DFT results

1T-platinum diselenide (space group P-3m1), -0.75% equibiaxial strain in (0001) / PBE+D3(BJ) / strain normal to the (0001) plane: 1.088 %
rhombohedral CuAlTi2O6 (space group R3), -1.2% equibiaxial strain in (0001) / r2SCAN / strain normal to the (0001) plane: 0.947 %